Simulation summary

S-adsorbed Nb(110) (θ = 1.1 S/nm², initially adsorbate-free surface) (surface unit cell of 0.92 nm²) was studied in r2SCAN+rVV10, where its mean net atomic charge (Bader) of added S with 4 Nb neighbours equals -1.09 e and its mean S-Nb bond length for added sulfur bonded to 4 Nb equals 2.612 Å.

gaseous As(NH2)(NHtBu)2 (name: aminobis(tert-butylamino)arsine) was studied in binary-encounter-Bethe (BEB) theory on Hartree-Fock orbitals with an ωB97M-V threshold (remark: not checked against measurements), where its total EI cross section (50 eV) equals 29.4 Å², its total EI cross section (70 eV) equals 31.4 Å², its total EI cross section (100 eV) equals 30.6 Å², its total EI cross section (200 eV) equals 24.4 Å², its total EI cross section (500 eV) equals 14.3 Å² and its total EI cross section (1000 eV) equals 8.64 Å².

a CuInP2S6-type CuAlP2Se6 monolayer (paraelectric phase, fully relaxed) was studied in r2SCAN+rVV10 (remark: not checked against measurements), where its total energy minus that of the polar form equals 35.15 meV per 10-atom cell.

Ni(CH3C(O)CHC(CH2)O)(acac) adsorbed on Al-terminated NiAl(100) (acac: acetylacetonate) was studied in RPBE//rev-vdW-DF2 (remark: the same calculation in rev-vdW-DF2 missed its lab check; some starts fell apart, so it may be short-lived), where its formation energy relative to Ni(s), CH4(g), H2O(g) and H2(g) equals 9.02 eV.

the Cl adatom on CH3O-precovered, Si-terminated NbSi2(10-12) (7.8 CH3O per nm²) (1.53 nm² surface supercell) was studied in rev-vdW-DF2 (remark: the surface itself rearranges; the layer rearranges into a higher form than its reference, and a lower one may exist), where its net QTAIM charge on the adsorbate equals -0.62 e, its ΔΦ_ads equals 0.19 eV and its harmonic ν_max of the adsorbate equals 217 cm-1.

The band of the Si-O stretch of O bonded to Hf and Si (mixed with the bend of OH bonded to Hf and Si; one mode per cell) at the reacting site after the step O-HfCl3* + Me2NNH2 → O-HfCl2(NHNMe2)* + HCl (earlier: HfCl4 binds at O-H and loses Cl as HCl) on Q³ α-cristobalite SiO2(101) surface (4.9 SiOH nm⁻²) (1.6 nm² supercell) was studied in rev-vdW-DF2 (remark: the product may have lower forms), where its average interatomic distance in the bonds that stretch equals 1.617 Å.

Within r2SCAN+rVV10, a short-circuited Ta(110)/HfO2(001)/Ta(110) capacitor with a polar Pca2_1 film (film thickness 8 cation planes, BCC Ta electrodes strained to the film, sharp interfaces, single domain, cubic fluorite reference for P) (remark: not checked against measurements) is found to have an out-of-plane electric field in the film (negative when opposite to the polarization) of 4.0 MV/cm.

silver segregated at the Mo(110)∥N-terminated wz-AlN(000-1) coincidence interface (solute coverage 1 atom per 0.84 nm², 6:5 coincidence cell, 19.5° rotation, AlN strained 1.4% and -0.6%) was studied in DFT-PBEsol (remark: the same calculation in r2SCAN missed its lab check; an idealized interface, with no sites tried inside the AlN; includes a transfer of charge that parted faces wouldn't have), where its free-surface minus interface segregation energy per solute atom (Rice-Wang, negative = embrittling), with the solute on the AlN fracture surface equals -0.98 eV.

Within DFT (LDA), sphalerite-structure AlN:(Ga,Y) with 12.5 at.% Ga and 12.5 at.% Y relative to all cations (zero stress, one Al36Ga6Y6N48 special quasirandom structure (SQS)) (remark: not checked against measurements) is found to have an energy relative to the wurtzite phase of 44.3 meV per formula unit.

Hf0.5Zr0.5O2 + 6.25 at.% Sc + 3.12 at.% W (cation basis), orthorhombic Pbca, antipolar (zero stress, one Zr15Hf14Sc2WO64 special quasirandom structure (SQS)) was studied in r2SCAN+rVV10 (remark: not checked against measurements), where its relative energy with respect to the ferroelectric Pca2_1 phase equals -14.2 meV per formula unit.

Within DD-PBE0 on HSE06 geometries, an O-for-As substitution next to a Sn-for-Ga substitution in zinc-blende GaAs (charge +1, spin 1/2, about C3v symmetry, nucleus: Sn with 3 As at 2.61 Å and 1 O at 2.97 Å, part of the defect and with the most spin) (remark: this charge is never the stable one) is found to have a Voronoi atomic spin population ρ of 0.352 electrons.

The band of the antisymmetric C-H stretch of CH3 bonded to N (2 modes per cell) at the reacting site after the step NMe2* → NMe* + CH3* (earlier: NMe2 is adsorbed alone) on bare (110)-oriented Mo (1.1 nm² supercell) was studied in rev-vdW-DF2 (remark: not checked against measurements; the product may have lower forms), where its infrared intensity I_⊥ (per cell, field perpendicular to the surface plane) equals 0.0 km/mol.

Within r2SCAN-D4/SMD//B3LYP-D4, Si–F bond scission via acid hydrolysis with H3O⁺(aq) in the post-halogen-etch silicon model cluster Si(SiH3)3–F (4 added explicit waters, c(etchant) = 1 mol/L, direct no-adduct path instead of the lowest path located) (remark: this method missed its lab check; probably too high, as the hydronium must stay beside the bond) is found to have a Gibbs free energy barrier at 25 °C (largest rise from the reactants or any preceding minimum) of 72.2 kJ mol⁻¹.

Within HSE06 ΔSCF on r2SCAN+rVV10 geometries, an N atom (in a molecule with no bond to the surface; bonded to 2 C and W; one of 2 alike) of intact adsorbed W(NtBu)2(NMe2)2 on hydroxylated α-Al2O3(0001), with 15.3 bridging OH per nm² (coverage 0.73 per nm²) (remark: its lab check passed, but had no case like this) is found to have an E_B(N 1s) (adsorbate-free surface E_vac = 0, calibrated to one experimental line) of 402.68 eV.

Within r2SCAN on r2SCAN+rVV10 geometries, one N2 molecule in non-crystalline TiO2 (most favorable site in one cell, center to nearest glass atom 2.07 Å before insertion, shortest contact after insertion 2.43 Å for N–Ti) (remark: not checked against measurements; a learned potential made the glass) is found to have a solution energy (relative to the free gas, negative if bound) of 1.54 eV.

Within HISS + one-dimensional multiphonon theory with HSE06 coupling, a Mg-for-Si substitution next to an interstitial H atom in beta-Si3N4 (N↑ − N↓ equivalent to 1 μB at q = 0 and 0 μB at q = -1, higher-lying local minimum at q = 0) (remark: from an extrapolated curve; near or past the s-wave limit, so it only shows fast capture; such values missed their lab check badly, and real capture can be far faster) is found to have a direct multiphonon hole capture cross-section at room temperature, charge state -1 of 3.2e-12 cm².